ωB97M-V/C-PCM//B3LYP-D4 run on aqueous H₂O₂ oxidation of the Ge–H bond in the SiGe model cluster Ge(SiH₃)₂(OH)–H, reactants plus 3 explicit H2O, etchant conc. 1 M, multistep oxidative route (remark: this method missed its lab check) finished: relative Gibbs energy of the pre-reactive complex (25 °C, separated reactants as zero) = 18.8 kJ/mol, free energy of TS1 with respect to the isolated reactants at 25 °C (Ge–O formation with 3 H transfers) = 110.6 kJ/mol, ΔGIM relative to the sum of the isolated reactants (adduct intermediate, T = 25 °C) = 98.2 kJ/mol, ΔG(separated reactants → product complex) at 25 °C = -363.8 kJ/mol
PBE0-D3(BJ)/SMD//B3LYP-D4 run on hydrolysis of the In–N bond in the InN cluster model In(OH)₂(H₂O)-NHIn(OH)₂(H₂O) by H2O in aqueous solution, neat H₂O, hydrolytic route, 3 added explicit H₂O (remark: this method missed its lab check; includes the metal's uptake of water; the metal may hold too few waters; forms with a further bridge, which can be much lower, were left out) finished: relative Gibbs energy of the pre-reactive complex (25 °C, separated reactants as zero) = -21.4 kJ/mol, TS Gibbs energy relative to the separated reactants at 25 °C (In-N breaks, H transfers) = 29.7 kJ/mol, ΔG(separated reactants → product complex) at 25 °C = -33.1 kJ/mol
LC-ωPBE-D3(BJ)/SMD//B3LYP-D4 run on cleavage of the Si–Ge bond by aqueous HF₂⁻ in the Si(GeH₃)(OH)₂-GeH₃ cluster model of SiGe, 4 extra explicit H2O, [etchant] = 1 M, associative pathway (remark: this method missed its lab check) finished: relative Gibbs energy of the pre-reactive complex (25 °C, separated reactants as zero) = 15.4 kJ/mol, G(TS1) − G(separated reactants) for Si–F formation at 25 °C = 51.8 kJ/mol, Gibbs free energy of the first intermediate (adduct) relative to the separated reactants at 25 °C = 39.1 kJ/mol, Gibbs free energy of TS2 (Si–Ge bond cleavage) relative to the separated reactants at 25 °C = 53.8 kJ/mol, free energy of intermediate 2, with the bond cleaved and a new group on the centre, relative to the isolated reactants at 25 °C = 35.4 kJ/mol, ΔG(separated reactants → TS3) at 25 °C with 2 H transfers in TS3 = 35.3 kJ/mol
ωB97M-V/C-PCM//B3LYP-D4 run on breaking of the Hf-O bond of Hf(OSiH₃)₂(OH)-OSiH₃ by water in aqueous solution (a model cluster for hafnium silicate), neat H₂O, hydrolytic route, 3 added explicit H₂O (remark: this method missed its lab check; includes the metal's uptake of water; the metal may hold too few waters; forms with a further bridge, which can be much lower, were left out) finished: relative Gibbs energy of the pre-reactive complex (25 °C, separated reactants as zero) = -63.8 kJ/mol, ΔG(separated reactants → TS) at 25 °C for Hf–O rupture = 11.5 kJ/mol, ΔG(separated reactants → product complex) at 25 °C = -32.0 kJ/mol
ωB97M-V/C-PCM//B3LYP-D4 run on hydrolysis of the Ge–O bond in the GeO cluster model Ge(OH)-OGeOH by H2O in aqueous solution, associative pathway in pure water, 3 extra explicit H2O (remark: this method missed its lab check) finished: relative Gibbs energy of the pre-reactive complex (25 °C, separated reactants as zero) = 22.2 kJ/mol, Gibbs free energy of the first intermediate (adduct) relative to the separated reactants at 25 °C = -10.8 kJ/mol, ΔG(separated reactants → TS2) at 25 °C with 3 H transfers in TS2 = 29.3 kJ/mol, G_rel of intermediate 2 (adduct, 25 °C, reference: reactants at infinite separation) = -1.8 kJ/mol, Gibbs energy of the third transition state relative to the separated reactants (Ge-O forms and Ge-O breaks, 25 °C) = 15.7 kJ/mol, ΔG(separated reactants → product complex) at 25 °C = 0.2 kJ/mol
ωB97M-V/C-PCM//B3LYP-D4 run on OH⁻-mediated Ge–O cleavage of Ge(OH)₃-OSiH₃, a cluster model of oxidized SiGe, in aqueous solution, no further explicit solvent waters, etchant at 1 M, associative pathway (remark: this method missed its lab check; with so few waters the separated reactants lie too high, so the etchant seems too reactive) finished: relative Gibbs energy of the pre-reactive complex (25 °C, separated reactants as zero) = -75.1 kJ/mol, relative Gibbs energy of TS1 (Ge-O bond forming and H transfer, 25 °C, separated reactants taken as zero) = -42.3 kJ/mol, ΔGIM relative to the sum of the isolated reactants (adduct intermediate, T = 25 °C) = -107.6 kJ/mol, Gibbs free energy of TS2 (Ge–O bond cleavage) relative to the separated reactants at 25 °C = -72.5 kJ/mol, ΔG(separated reactants → product complex) at 25 °C = -78.8 kJ/mol
ωB97M-V/C-PCM//B3LYP-D4 run on the aqueous cleavage of the Si-B bond of SiF3-BH3⁻ (a cluster model of boron-doped silicon) by OH⁻, 3 further explicit waters, etchant at 1 mol/L, associative path (remark: this method missed its lab check; continuum solvation is poor at so high a charge) finished: relative Gibbs energy of the pre-reactive complex (25 °C, separated reactants as zero) = 46.0 kJ/mol, G(TS1) − G(separated reactants) for Si–O formation at 25 °C = 69.1 kJ/mol, Gibbs free energy of the first intermediate (adduct) relative to the separated reactants at 25 °C = 28.8 kJ/mol, G(TS2) − G(separated reactants) for H transfer at 25 °C = 121.3 kJ/mol, G_rel of intermediate 2 (adduct, 25 °C, reference: reactants at infinite separation) = 22.1 kJ/mol, Gibbs free energy change at 25 °C from the isolated reactants to the third transition state (transfer of hydrogen) = 20.7 kJ/mol
r2SCAN-D4/SMD//B3LYP-D4 run on Si(OH)₃-H Si-H oxidation by H₂O₂ with HF, aqueous, 3 extra explicit H2O, preassociated etchant at 1 mol/L, multistep oxidation (remark: this method missed its lab check) finished: relative Gibbs energy of the pre-reactive complex (25 °C, separated reactants as zero) = 8.7 kJ/mol, relative Gibbs energy of TS1 (Si-O bond forming and H transfer, 25 °C, separated reactants taken as zero) = 55.3 kJ/mol, ΔGIM relative to the sum of the isolated reactants (adduct intermediate, T = 25 °C) = 51.2 kJ/mol, second transition-state free energy at 25 °C for oxygen–hydrogen bond formation with hydrogen transfer and cleavage of the Si–H and O–O bonds, referenced to infinitely separated reactants = 63.6 kJ/mol, ΔG(separated reactants → product complex) at 25 °C = -464.6 kJ/mol
PBE0-D3(BJ)/SMD//B3LYP-D4 run on rupture of the Si–N linkage upon H₂PO₄⁻ attack on Si(NH₂)F₂–N(SiH₃)₂ (a molecular model of silicon nitride) in aqueous media, 3 extra explicit H2O, [etchant] = 1 M, associative pathway (remark: this method missed its lab check) finished: relative Gibbs energy of the pre-reactive complex (25 °C, separated reactants as zero) = 17.8 kJ/mol, Gibbs free energy of the first intermediate (adduct) relative to the separated reactants at 25 °C = -0.9 kJ/mol, ΔG(separated reactants → TS2) at 25 °C with 2 H transfers in TS2 = 2.8 kJ/mol, G_rel of intermediate 2 (adduct, 25 °C, reference: reactants at infinite separation) = -27.0 kJ/mol, Gibbs free energy of TS3 (Si-O bond formation) relative to the separated reactants at 25 °C = -5.7 kJ/mol, Gibbs free energy change for forming the third intermediate (adduct) from the isolated reactants at 25 °C = -26.8 kJ/mol
r2SCAN-D4/SMD//B3LYP-D4 run on aqueous cleavage of the Ge-O bond of Ge(GeH3)3-OGeH3 (a cluster model of germanium's native oxide) by F⁻, 3 extra explicit H2O, [etchant] = 1 M, associative pathway (remark: this method missed its lab check) finished: relative Gibbs energy of the pre-reactive complex (25 °C, separated reactants as zero) = 28.6 kJ/mol, ΔGIM relative to the sum of the isolated reactants (adduct intermediate, T = 25 °C) = 41.6 kJ/mol, ΔG(separated reactants → product complex) at 25 °C = 54.4 kJ/mol
LC-ωPBE-D3(BJ)/SMD//B3LYP-D4 run on the aqueous cleavage of the Mo-O bond of MoO2(OH)-OMoO2OH (a cluster model of MoO3) by OH⁻, no further explicit waters, etchant at 1 mol/L, hydrolysis (remark: this method missed its lab check; includes the metal's uptake of water; the metal may hold too few waters; with so few waters the separated reactants lie too high, so the etchant seems too reactive; forms with a further bridge, which can be much lower, were left out) finished: relative Gibbs energy of the pre-reactive complex (25 °C, separated reactants as zero) = -137.1 kJ/mol, ΔG(separated reactants → TS) at 25 °C for Mo–O rupture = -115.0 kJ/mol, ΔG(separated reactants → product complex) at 25 °C = -116.5 kJ/mol
PBE0-D3(BJ)/SMD//B3LYP-D4 run on the aqueous cleavage of the Ge-O bond of GeH3-OH by HF with H3O⁺, 3 further explicit waters, etchant at 1 mol/L, its parts already together, associative path (remark: this method missed its lab check) finished: relative Gibbs energy of the pre-reactive complex (25 °C, separated reactants as zero) = 16.7 kJ/mol
LC-ωPBE-D3(BJ)/SMD//B3LYP-D4 run on aqueous oxidation of the Si-H bond of Si(OH)-H on an edge of a ten-atom cage cut from silicon and capped with H, as on a (100) face (a cluster model of silicon) by peracetic acid with HF, 3 extra explicit H2O, preassociated etchant at 1 mol/L, multistep oxidation (remark: this method missed its lab check) finished: relative Gibbs energy of the pre-reactive complex (25 °C, separated reactants as zero) = 18.6 kJ/mol, free energy of TS1 with respect to the isolated reactants at 25 °C (Si–O formation with 2 H transfers) = 47.6 kJ/mol, ΔGIM relative to the sum of the isolated reactants (adduct intermediate, T = 25 °C) = 32.0 kJ/mol, free energy of the second transition state with respect to the isolated reactants, H–O bond making, Si–H bond breaking, O–O bond breaking and 4 H transfers, 25 °C = 113.4 kJ/mol, ΔG(separated reactants → product complex) at 25 °C = -436.2 kJ/mol
DLPNO-CCSD(T)/CBS//B3LYP-D4 plus ωB97M-V/SMD solvation run on wet-etch step in which aqueous H₃O⁺ cleaves the Si-Si bond of the Si cluster model SiH₂F-SiH₃ by acid hydrolysis, 3 extra explicit H2O, [etchant] = 1 M, associative pathway (remark: this method missed its lab check; probably too high, as the hydronium must stay beside the bond) finished: relative Gibbs energy of the pre-reactive complex (25 °C, separated reactants as zero) = 38.8 kJ/mol, ΔGIM relative to the sum of the isolated reactants (adduct intermediate, T = 25 °C) = 55.0 kJ/mol, ΔG‡ of TS2 for Si–Si scission with 2 H transfers at 25 °C, measured from the separated reactants = 169.7 kJ/mol, ΔG(separated reactants → product complex) at 25 °C = -57.3 kJ/mol
LC-ωPBE-D3(BJ)/SMD//B3LYP-D4 run on aqueous cleavage of the Sn-O bond of Sn(OH)3-OSn(OH)2CH3 (a cluster model of a tin-oxo resist) by F⁻, 3 additional explicit waters, etchant concentration 1 mol/L, via initial coordination of the entering group to the metal (remark: this method missed its lab check; includes the metal's uptake of water; the metal may hold too few waters; forms with a further bridge, which can be much lower, were left out) finished: relative Gibbs energy of the pre-reactive complex (25 °C, separated reactants as zero) = -42.6 kJ/mol, Gibbs free energy of TS2 (Sn–O bond cleavage) relative to the separated reactants at 25 °C = -19.0 kJ/mol, ΔG(separated reactants → product complex) at 25 °C = -37.4 kJ/mol
LC-ωPBE-D3(BJ)/SMD//B3LYP-D4 run on the aqueous cleavage of the Si-Si bond of SiH(OH)2-SiH3 (a cluster model of silicon) by F⁻ with NH4⁺, 3 further explicit waters, etchant at 1 mol/L, its parts already together, associative path (remark: this method missed its lab check) finished: relative Gibbs energy of the pre-reactive complex (25 °C, separated reactants as zero) = 11.0 kJ/mol, G(TS1) − G(separated reactants) for Si–F formation at 25 °C = 40.7 kJ/mol, Gibbs free energy of the first intermediate (adduct) relative to the separated reactants at 25 °C = 29.3 kJ/mol, ΔG_TS2 (Si-Si breaking, T = 25 °C, relative to the free reactants) = 69.2 kJ/mol, free energy of intermediate 2, with the bond cleaved and a new group on the centre, relative to the isolated reactants at 25 °C = 47.7 kJ/mol, ΔG(separated reactants → product complex) at 25 °C = -75.8 kJ/mol
r2SCAN-D4/SMD//B3LYP-D4 run on breaking of the Zr-O bond of ZrF₃-OSi(OH)₃ by water in aqueous solution (a model cluster for zirconium silicate), neat H₂O, hydrolytic route, 3 added explicit H₂O (remark: this method missed its lab check; includes the metal's uptake of water; the metal may hold too few waters; forms with a further bridge, which can be much lower, were left out) finished: relative Gibbs energy of the pre-reactive complex (25 °C, separated reactants as zero) = -77.7 kJ/mol, ΔG(separated reactants → TS) at 25 °C for Zr–O rupture = -26.8 kJ/mol, ΔG(separated reactants → product complex) at 25 °C = -52.6 kJ/mol
ωB97M-V/SMD//B3LYP-D4 run on F⁻ attack on a SiF₃-NHSi(CH₃)₃ cluster representing SiCN with Si–N bond rupture in aqueous medium, 3 extra explicit H2O, [etchant] = 1 M, associative pathway (remark: this method missed its lab check) finished: relative Gibbs energy of the pre-reactive complex (25 °C, separated reactants as zero) = 25.0 kJ/mol, G(TS1) − G(separated reactants) for Si–F formation at 25 °C = 25.2 kJ/mol, Gibbs free energy of the first intermediate (adduct) relative to the separated reactants at 25 °C = -17.4 kJ/mol, ΔG_TS2 relative to the free reactants (Si-O bond forming, T = 25 °C) = 19.4 kJ/mol, G_rel of intermediate 2 (adduct, 25 °C, reference: reactants at infinite separation) = 18.7 kJ/mol, ΔG(separated reactants → TS3) at 25 °C with 2 H transfers in TS3 = 28.3 kJ/mol
ωB97M-V/C-PCM//B3LYP-D4 run on the aqueous cleavage of the Si-O bond of Si(OH)2-O in the ring Si(OH)2O(SiH2O)4 (a cluster model of SiO2) by H2PO4⁻, 3 further explicit waters, etchant at 1 mol/L, associative path (remark: this method missed its lab check) finished: relative Gibbs energy of the pre-reactive complex (25 °C, separated reactants as zero) = 8.6 kJ/mol, G(TS1) − G(separated reactants) for Si–O formation at 25 °C = 26.7 kJ/mol, ΔGIM relative to the sum of the isolated reactants (adduct intermediate, T = 25 °C) = 21.1 kJ/mol, free-energy change from the separated reactants to the second transition state (Si–O bond scission accompanied by hydrogen transfer) at 25 °C = 47.1 kJ/mol, ΔG(separated reactants → product complex) at 25 °C = -0.9 kJ/mol
ωB97M-V/SMD//B3LYP-D4 run on OH⁻ attack on SiH(SiH₃)(OH)-H (a cluster representing silicon) with Si–H cleavage in water, 3 extra explicit H2O, [etchant] = 1 M, associative pathway (remark: this method missed its lab check) finished: relative Gibbs energy of the pre-reactive complex (25 °C, separated reactants as zero) = -12.6 kJ/mol, G(TS1) − G(separated reactants) for Si–O formation at 25 °C = 36.7 kJ/mol, Gibbs free energy of the first intermediate (adduct) relative to the separated reactants at 25 °C = 12.7 kJ/mol, Gibbs free energy of TS2 (Si–H bond cleavage) relative to the separated reactants at 25 °C = 38.9 kJ/mol, free energy of intermediate 2, with the bond cleaved and a new group on the centre, relative to the isolated reactants at 25 °C = 14.2 kJ/mol, ΔG(separated reactants → product complex) at 25 °C = -85.0 kJ/mol
ωB97M-V/SMD//B3LYP-D4 run on HF₂⁻ attack on Si(SiH₃)₃-H (a cluster representing silicon) with Si–H cleavage in water, no further explicit solvent waters, etchant at 1 M, associative pathway (remark: this method missed its lab check; with so few waters the separated reactants lie too high, so the etchant seems too reactive) finished: relative Gibbs energy of the pre-reactive complex (25 °C, separated reactants as zero) = 23.6 kJ/mol, G(TS1) − G(separated reactants) for Si–F formation at 25 °C = 71.3 kJ/mol, ΔGIM relative to the sum of the isolated reactants (adduct intermediate, T = 25 °C) = 53.2 kJ/mol, free energy of the second transition state (Si–H bond breaking and hydrogen transfer) with respect to the isolated reactants at 25 °C = 74.6 kJ/mol, ΔG(separated reactants → product complex) at 25 °C = -48.8 kJ/mol
LC-ωPBE-D3(BJ)/SMD//B3LYP-D4 run on F⁻ attack on a HfF₃-OHf(OH)₃ cluster representing HfO₂ with Hf–O bond rupture in aqueous medium, 3 additional explicit waters, etchant concentration 1 mol/L, via initial coordination of the entering group to the metal (remark: this method missed its lab check; includes the metal's uptake of water; the metal may hold too few waters; forms with a further bridge, which can be much lower, were left out) finished: relative Gibbs energy of the pre-reactive complex (25 °C, separated reactants as zero) = -88.8 kJ/mol, G(TS1) − G(separated reactants) for Hf–F formation at 25 °C = -68.8 kJ/mol, Gibbs free energy of the intermediate (bond intact, new non-water ligand on the metal) relative to the separated reactants at 25 °C = -157.9 kJ/mol, Gibbs free energy of TS2 (Hf–O bond cleavage) relative to the separated reactants at 25 °C = -85.2 kJ/mol, ΔG(separated reactants → product complex) at 25 °C = -114.4 kJ/mol
LC-ωPBE-D3(BJ)/SMD//B3LYP-D4 run on HCl attack on an AlCl₂(H₂O)-SbH₂ cluster representing AlSb with Al–Sb bond rupture in aqueous medium, microsolvated by 3 additional H2O, c(preassociated etchant) = 1 mol/L, direct path without an adduct (remark: this method missed its lab check; includes the metal's uptake of water; the metal may hold too few waters) finished: relative Gibbs energy of the pre-reactive complex (25 °C, separated reactants as zero) = 4.2 kJ/mol, TS1 Gibbs energy minus the sum of the isolated reactant Gibbs energies (H transfer, T = 25 °C) = 29.8 kJ/mol, G(intermediate) − G(separated reactants) at 25 °C (bond intact, no new metal-bound group other than water) = -69.5 kJ/mol, relative free energy of the second TS (reference: separated reactants), Al–Cl bond forming as the Al–Sb bond breaks, 25 °C = -12.8 kJ/mol, ΔG(separated reactants → product complex) at 25 °C = -89.3 kJ/mol
r2SCAN-D4/SMD//B3LYP-D4 run on aqueous cleavage of the Si-Si bond of Si(OH)-Si at a corner of a ten-atom silicon cage capped with H, as on a (111) face (a cluster model of silicon), by OH⁻ with N(CH₃)₄⁺, microsolvated by 3 additional H2O, c(preassociated etchant) = 1 mol/L, direct path without an adduct (remark: this method missed its lab check) finished: relative Gibbs energy of the pre-reactive complex (25 °C, separated reactants as zero) = -27.2 kJ/mol, relative Gibbs free energy of transition state 1 at 25 °C (Si–O bond making, Si–Si bond breaking and H transfer, separated reactants = 0) = 40.6 kJ/mol, relative Gibbs energy ΔG of the intermediate (bond cleaved, incoming group bound to the central atom, 25 °C, separated reactants as zero) = 1.6 kJ/mol, G(TS2) − G(separated reactants) for H transfer at 25 °C = 4.1 kJ/mol, ΔG(separated reactants → product complex) at 25 °C = -85.1 kJ/mol
PBE0-D3(BJ)/SMD//B3LYP-D4 run on hydrolysis of the Ta–O bond in the Ta₂O₅ cluster model TaO(OH)₂-OTaO(OH)₂ by H2O in aqueous solution, neat H₂O, hydrolytic route, 2 added explicit H₂O (remark: this method missed its lab check; includes the metal's uptake of water; the metal may hold too few waters; forms with a further bridge, which can be much lower, were left out) finished: relative Gibbs energy of the pre-reactive complex (25 °C, separated reactants as zero) = -51.7 kJ/mol, ΔG(separated reactants → product complex) at 25 °C = -8.4 kJ/mol
r2SCAN-D4/SMD//B3LYP-D4 run on water attack on the Ge-H bond of the Ge(GeH₃)₃-H cluster (model for Ge), aided by H₃PO₄, in aqueous solution, direct mechanism with no adduct intermediate, 3 additional explicit waters, etchant concentration 1 mol/L (remark: this method missed its lab check) finished: relative Gibbs energy of the pre-reactive complex (25 °C, separated reactants as zero) = 27.2 kJ/mol, Gibbs free energy of activation for Ge–O bond formation, Ge–H bond cleavage and 3 H transfers at 25 °C relative to the separated reactants = 142.9 kJ/mol, ΔG(separated reactants → product complex) at 25 °C = 28.0 kJ/mol
PBE0-D3(BJ)/SMD//B3LYP-D4 run on bond-breaking attack of HF with H₃O⁺ on the Si–Si bond of the Si model cluster SiH(OH)₂-SiH₃ in water, associative route in 1 M pre-associated etchant with 3 extra explicit solvent waters (remark: this method missed its lab check) finished: relative Gibbs energy of the pre-reactive complex (25 °C, separated reactants as zero) = 11.3 kJ/mol, free energy of TS1 with respect to the isolated reactants at 25 °C (Si–F formation with 2 H transfers) = 66.9 kJ/mol, Gibbs free energy of the first intermediate (adduct) relative to the separated reactants at 25 °C = 50.9 kJ/mol, ΔG_TS2 (Si-Si breaking, T = 25 °C, relative to the free reactants) = 102.1 kJ/mol, free energy of intermediate 2, with the bond cleaved and a new group on the centre, relative to the isolated reactants at 25 °C = 77.7 kJ/mol, ΔG(separated reactants → product complex) at 25 °C = -92.7 kJ/mol
PBE0-D3(BJ)/SMD//B3LYP-D4 run on Si(OH)F₂-OSiH₃ + 2 HF reaction (aqueous, Si-O cleavage, SiO₂ cluster model), associative route in 1 M pre-associated etchant with 3 extra explicit solvent waters (remark: this method missed its lab check) finished: relative Gibbs energy of the pre-reactive complex (25 °C, separated reactants as zero) = 22.6 kJ/mol
ωB97M-V/SMD//B3LYP-D4 run on Ti-N bond cleavage of Ti(OH)₃-NHTi(OH)₃ by aqueous HO₂⁻ with retention of its O-O bond, as a cluster model of the oxidised surface of a nitride of Ti, 3 additional explicit waters, etchant concentration 1 mol/L, via initial coordination of the entering group to the metal (remark: this method missed its lab check; includes the metal's uptake of water; the metal may hold too few waters; forms with a further bridge, which can be much lower, were left out) finished: relative Gibbs energy of the pre-reactive complex (25 °C, separated reactants as zero) = -73.9 kJ/mol, G(TS1) − G(separated reactants) for Ti–O formation at 25 °C = -59.9 kJ/mol, relative Gibbs energy of intermediate 1 (bond intact, new group other than H2O on the metal center, 25 °C, separated reactants = 0) = -61.7 kJ/mol, relative Gibbs energy ΔG of INT2 (bond uncleaved, incoming non-water group bound to the metal, 25 °C, separated reactants as zero) = -87.0 kJ/mol, Gibbs free energy change at 25 °C from the isolated reactants to the third transition state (transfer of hydrogen) = -85.8 kJ/mol, Gibbs free energy of the third intermediate (bond intact, new non-water ligand on the metal) relative to the separated reactants at 25 °C = -107.9 kJ/mol
r2SCAN-D4/SMD//B3LYP-D4 run on hydrolysis of the Ga–N bond in the GaN cluster model GaCl₂(H₂O)-NHGa(OH)₂(H₂O) by H2O in aqueous solution, neat H₂O, hydrolytic route, 3 added explicit H₂O (remark: this method missed its lab check; includes the metal's uptake of water; the metal may hold too few waters; forms with a further bridge, which can be much lower, were left out) finished: relative Gibbs energy of the pre-reactive complex (25 °C, separated reactants as zero) = -6.8 kJ/mol, ΔG(separated reactants → TS) at 25 °C for Ga–N rupture = 42.1 kJ/mol, ΔG(separated reactants → product complex) at 25 °C = -33.0 kJ/mol
ωB97M-V/C-PCM//B3LYP-D4 run on H₂O₂-mediated Ge–O bond scission in the SiGe model cluster Ge(SiH₃)₃-OH in water without cleavage of the etchant's O–O bond, direct mechanism with no adduct intermediate, 3 additional explicit waters, etchant concentration 1 mol/L (remark: this method missed its lab check) finished: relative Gibbs energy of the pre-reactive complex (25 °C, separated reactants as zero) = 18.3 kJ/mol, free-energy barrier from the separated reactants for forming one Ge–O bond and cleaving another Ge–O bond with 4 hydrogen transfers at 25 °C = 107.3 kJ/mol, ΔG(separated reactants → product complex) at 25 °C = 16.9 kJ/mol
ωB97M-V/SMD//B3LYP-D4 run on reaction of H₃O⁺(aq) with the Sc₂O₃ model cluster ScF₂(H₂O)-OSc(OH)₂(H₂O) that hydrolyzes the Sc–O bond, 3 more waters included explicitly, 1 mol dm⁻³ etchant, proceeds by hydrolysis (remark: this method missed its lab check; includes the metal's uptake of water; the metal may hold too few waters; forms with a further bridge, which can be much lower, were left out) finished: relative Gibbs energy of the pre-reactive complex (25 °C, separated reactants as zero) = -136.3 kJ/mol, ΔG(separated reactants → TS) at 25 °C for Sc–O rupture = -85.9 kJ/mol